1. Ir_5 cluster on α-cristobalite SiO$_2$(101) with 4.9 single silanols per nm²: r²SCAN+rVV10 (remark: this method missed its lab check; reactions weren't searched for, so a lower one may exist) energy of a surface-bond-breaking form relative to the ground-state intact form -1.11 eV